ordered Ga<sub>0.25</sub>Al<sub>0.75</sub>P (P3m1) | r2SCAN | ρ<sub>calc</sub>: 2.780 g/cm3 | average nearest-neighbour interatomic distance: 2.367 angstrom | a: 3.861 angstrom | length of lattice vector c: 12.70 angstrom | ⟨d<sub>NN</sub>⟩ (P site, 4-fold coordination): 2.370 angstrom
HfAu5Al4 (P4/mmm) | r2SCAN | ρ<sub>calc</sub>: 12.64 g/cm3 | average nearest-neighbour interatomic distance: 2.756 angstrom | a: 3.258 angstrom | length of lattice vector c: 15.73 angstrom | average distance from the Au site to its first coordination shell: 2.933 angstrom
SrPd<sub>2</sub>P<sub>4</sub> (I4/mmm) | r2SCAN | ρ<sub>calc</sub>: 5.192 g/cm3 | average nearest-neighbour interatomic distance: 2.387 angstrom | a: 6.925 angstrom | length of lattice vector c: 5.660 angstrom | ⟨d<sub>NN</sub>⟩ (Sr site, 24-fold coordination): 3.641 angstrom
CoNiIr<sub>4</sub> (P4/mmm) | r2SCAN | ρ<sub>calc</sub>: 18.70 g/cm3 | average nearest-neighbour interatomic distance: 2.601 angstrom | a: 2.688 angstrom | length of lattice vector c: 10.90 angstrom | ⟨d<sub>NN</sub>⟩ (Ir site, 12-fold coordination): 2.658 angstrom
BaSrMgB<sub>2</sub>O<sub>6</sub> (Cm) | r2SCAN | ρ<sub>calc</sub>: 4.623 g/cm3 | average nearest-neighbour interatomic distance: 1.678 angstrom | a: 9.230 angstrom | lattice parameter b: 5.222 angstrom | length of lattice vector c: 6.206 angstrom | lattice parameter β (conventional cell): 118.2 degrees
In2AlAs3 (Cm) | PBEsol | ρ<sub>calc</sub>: 6.113 g/cm3 | average nearest-neighbour interatomic distance: 2.625 angstrom | a: 5.568 angstrom | lattice parameter b: 5.560 angstrom | length of lattice vector c: 8.448 angstrom | lattice parameter β (conventional cell): 90.03 degrees
SrCa3Rh6Zn2 (R3m) | r2SCAN | ρ<sub>calc</sub>: 7.354 g/cm3 | average nearest-neighbour interatomic distance: 2.747 angstrom | a: 5.472 angstrom | length of lattice vector c: 24.97 angstrom | avg. distance from Sr to its 16 NNs: 3.184 angstrom | avg. distance from Ca to its 16 NNs: 3.167 angstrom
VRh<sub>3</sub> (P6<sub>3</sub>/mmc) | r2SCAN | ρ<sub>calc</sub>: 11.13 g/cm3 | average nearest-neighbour interatomic distance: 2.640 angstrom | a: 5.380 angstrom | length of lattice vector c: 4.280 angstrom | ⟨d<sub>NN</sub>⟩ (Rh site, 12-fold coordination): 2.668 angstrom
BeCu<sub>2</sub>Br<sub>3</sub>Cl (Cm) | r2SCAN | ρ<sub>calc</sub>: 4.264 g/cm3 | average nearest-neighbour interatomic distance: 2.187 angstrom | a: 7.989 angstrom | lattice parameter b: 7.857 angstrom | length of lattice vector c: 6.422 angstrom | lattice parameter β (conventional cell): 127.4 degrees
Zr<sub>4</sub>Si<sub>2</sub>CN (P-3m1) | r2SCAN | ρ<sub>calc</sub>: 5.858 g/cm3 | average nearest-neighbour interatomic distance: 2.426 angstrom | a: 3.293 angstrom | length of lattice vector c: 13.49 angstrom | ⟨d<sub>NN</sub>⟩ (Zr site, 3-fold coordination): 2.294 angstrom
Cd2MgSe2Te (Immm) | r2SCAN | ρ<sub>calc</sub>: 6.168 g/cm3 | average nearest-neighbour interatomic distance: 2.828 angstrom | a: 4.055 angstrom | lattice parameter b: 5.818 angstrom | length of lattice vector c: 12.20 angstrom | ⟨d<sub>NN</sub>⟩ (Cd site, 6-fold coordination): 2.906 angstrom
ordered K<sub>0.5</sub>Li<sub>0.5</sub>BeAs (P-3m1) | r2SCAN | ρ<sub>calc</sub>: 3.143 g/cm3 | average nearest-neighbour interatomic distance: 2.512 angstrom | a: 3.823 angstrom | length of lattice vector c: 8.930 angstrom | ⟨d<sub>NN</sub>⟩ (As site, 3-fold coordination): 2.210 angstrom
BaTaO3 (Pm-3m) | r2SCAN | ρ<sub>calc</sub>: 8.876 g/cm3 | average nearest-neighbour interatomic distance: 2.216 angstrom | a: 4.092 angstrom | ⟨d<sub>NN</sub>⟩ (Ta site, 6-fold coordination): 2.046 angstrom
Pd<sub>5</sub>SiP (P4/mmm) | r2SCAN | ρ<sub>calc</sub>: 9.655 g/cm3 | average nearest-neighbour interatomic distance: 2.508 angstrom | a: 3.883 angstrom | length of lattice vector c: 6.742 angstrom | average distance from the Pd site to its first coordination shell: 2.706 angstrom
CsPN<sub>2</sub> (Fd-3m) | HSE06 | ρ<sub>calc</sub>: 5.851 g/cm3 | average nearest-neighbour interatomic distance: 2.017 angstrom | a: 7.581 angstrom | ⟨d<sub>NN</sub>⟩ (Cs site, 20-fold coordination): 3.199 angstrom
tantalum monosulfide (TaS) (P-6m2) | r2SCAN | ρ<sub>calc</sub>: 11.50 g/cm3 | average nearest-neighbour interatomic distance: 2.514 angstrom | a: 3.269 angstrom | length of lattice vector c: 3.322 angstrom | ⟨d<sub>NN</sub>⟩ (Ta site, 6-fold coordination): 2.514 angstrom; vs expt.: TaS (phase not stated): density = 9.2 g/cm³